{"formula": "orthorhombic ordered Ga0.75Al0.25N", "sg": "#38", "case": "neutral V_N (next to 4 Ga), 32-atom supercell", "xc": "LDA", "computed HOMO-LUMO gap [eV]": 0.000}
{"formula": "Si6Ge5Sn", "sg": "P1", "case": "neutral Si vacancy (site 3 of 6), 24-atom cell", "xc": "GFN1-xTB (tight binding)", "computed HOMO-LUMO gap [eV]": 0.000}